Simulation summary

* O_i defect in amorphous In-Zn oxide, cation ratio In:Zn = 1:2, at a site where it rests at charge 0 as a peroxide ion, with O bonded to Zn at 2.05 Å, Zn at 2.05 Å, Zn at 2.09 Å, and O bonded to Zn at 2.04 Å, In at 2.19 Å: HSE06 (remark: a learned potential made the glass; not checked against measurements, and a related check on crystals missed; the RPA puts such levels lower in energy; one site in one model) trap depth Ec − Et (0/2−) 0.62 eV
* an O vacancy in amorphous In-Ga-Zn oxide (In:Ga:Zn = 3:1:2), Fermi level at the conduction band minimum, against ½O2: HSE06 (relaxed in HSE06) (remark: a learned potential made the glass; not checked against measurements) SD over samples of E_f,min + Em,LR, q = +2 0.25 eV
* Si_Al–C_N pair at the 180° (21-30) domain wall in wurtzite AlN, IDB* domain wall, kink-to-kink distance 2½ cells, step carried by the kinks already present, charge 0, two-site defect at (0.333, 0.667, 0) and (0.333, 0.667, -0.5) of the nonpolar parent unit cell, planar defect density of 1 per 82 Å² of wall: r2SCAN+rVV10 (remark: not checked against measurements) defect–domain-wall binding energy (positive = attractive) 0.107 eV, energy difference between the two domains (absolute value) 0.760 eV
* (101)-oriented alpha-cristobalite SiO₂ with 4.9 Q3 Si-OH surface sites per nm², band of the Si-O stretch of O bonded to Hf and Si (mixed with the Hf-O stretch of O bonded to Hf and Si; one mode per cell) at the reacting site before the step O-HfCl3* + H2O → O-HfCl2(OH)* + HCl (earlier: HfCl4 binds at O-H and loses Cl as HCl), supercell cross-section 1.6 nm²: r2SCAN+rVV10 average bond length for the stretching mode 1.620 Å, Cartesian spring constant between the bonded atoms along the internuclear axis 23.5 eV/Å², contribution of the assigned motion to the band 54 %
* adsorbed Al(CH₂CHCH₂)I₂ on Al/Ni-terminated NiAl(110): detailed balance with unit sticking on rev-vdW-DF2 (remark: this method missed its lab check on binding energies; a bond is so stretched that an adsorbate may be little more than its pieces; some starts fell apart, so it may be short-lived) log10 k_des(200 °C) in s⁻¹ -5.7, log10 k_des(300 °C) in s⁻¹ -1.5, log10 k_des(400 °C) in s⁻¹ 1.3
* F-doped amorphous In-Zn-O (one F_O, In:Zn = 1:3), site-averaged, Fermi level at the conduction band minimum (n-type limit), ½F₂ and ½O₂ references: r²SCAN (remark: a learned potential made the glass; not checked against measurements; some sites trap no further electrons) defect formation energy, q = +1 -1.30 eV
* a-In–Ga–Zn–O with cation ratio In:Ga:Zn = 2:1:3, O atom (bonded to 1 Ga and 2 Zn at 1.77 to 1.97 Å), quenched structure 2, no defects: r²SCAN (remark: such values missed their lab check; a learned potential made the glass) electric quadrupole coupling constant C_Q of the O-17 nucleus 4.68 MHz, asymmetry parameter η of the electric field gradient tensor 0.58
* gaseous WF, name: tungsten monofluoride: B2GP-PLYP-D3(BJ)//ωB97X-D3(BJ) (remark: not checked against measurements) EA (vertical) 1.23 eV, electron affinity (adiabatic) 1.24 eV, anion vertical detachment energy 1.28 eV
* gaseous RhBr(CO)2, name: bromodicarbonylrhodium: r2SCAN-D4//ωB97X-D3(BJ) (remark: not checked against measurements) vertical ionisation energy (VIE) 9.29 eV, adiabatic ionization energy (AIE) 9.16 eV, EA (vertical) 1.88 eV, electron affinity (adiabatic) 2.42 eV, anion vertical detachment energy 2.84 eV
* HfN (Fm-3m), fluorine hopping between interstitial positions, P_HF = P_H₂ = 1 bar, hypothetical dilute solution with compound formation suppressed: r2SCAN+rVV10 + harmonic transition-state theory on rescaled r2SCAN geometries and vibrations (remark: not checked against measurements) base-10 logarithm of the permeability in atoms per meter per second at 100 °C -46.0, base-10 logarithm of the permeability in atoms per meter per second at 400 °C -17.7, base-10 logarithm of the permeability in atoms per meter per second at 800 °C -4.5
* AlAs, Feᵢ: DD-RSH-CAM (remark: this charge state isn't settled) closest iron–arsenic distance, charge state +2 2.49 Å, closest iron–aluminum distance, charge state +1 2.56 Å, closest iron–aluminum distance, charge state 0 2.54 Å
* porous organosilicate glass (SiCOH) with a CH3:Si ratio of 2:3 (Si₂₇C₁₈O₄₅H₅₄ model), reaction Si-CH3 + HCl → Si-Cl + CH4 of one molecule with one Si-CH3 bond, at a typical Si–C linkage of 1.84 Å, target Si bonded to 3 O and 1 C, leaving C to 3 H and 1 Si, with Si–C–X angles of 111°, 111° and 112°: r2SCAN+rVV10 (remark: this method missed its lab check on reaction energies; the glass is a bond-switching model) reaction energy (relative to the gas-phase molecule and pristine glass, by-product in the gas phase, negative if exothermic) -1.11 eV
* amorphous In-Ga-Zn oxide (In:Ga:Zn = 4:2:3), O atom (bonded to 2 Ga and 1 Zn; 2.91 Å from the defect) at interstitial H (charge -1; as a hydroxyl; nearest metals Zn at 2.5 Å, Zn at 2.5 Å, In at 2.6 Å, In at 2.9 Å and In at 3.0 Å): r²SCAN (remark: not checked against measurements; a learned potential made the glass; it may ionize in a larger cell; metals trap two of the electrons, and in HSE06 such forms are almost never as stable as charge +1; without the cell's charged background, about 0.2 eV higher per unit of positive charge; with the core hole its sign may differ) O 1s binding energy shift in the initial-state approximation, relative to the O mean in the pristine film 0.51 eV, initial-state oxygen 1s core-electron binding energy minus that of the same atom without the defect 0.07 eV
* gaseous C6H5Br⁻, doublet, anion of: bromobenzene: ωB97X-D3(BJ) min. Hirshfeld spin on one CH group -0.02, highest Hirshfeld spin population on one CH group 0.04
* the aqueous cleavage of the B-O bond of B(OH)2-OSi(OH)3 (a cluster model of borosilicate glass) by H2O2 (keeping its O-O bond), 3 further explicit waters, etchant at 1 mol/L, associative path: ωB97M-V/C-PCM//B3LYP-D4 (remark: this method missed its lab check) largest free energy barrier at 25 °C measured from the reactants or any preceding minimum 68.8 kJ/mol, per-bond log10 TST rate (rate in s⁻¹) for 1 M etchant at T = 25 °C 0.7
* 3-hexyne adsorbed on bare α-MoO3(010), coverage 0.77 per nm², intact: r2SCAN+rVV10 (remark: electrons probably enter the slab's conduction band, so it's sensitive to the cell and method; a bond of the surface opens) surface deformation energy 5.13 eV, adsorbate preparation energy 3.59 eV, ΔE_int of the deformed adsorbate and slab -10.04 eV, non-local dispersion part of the adsorption energy -0.50 eV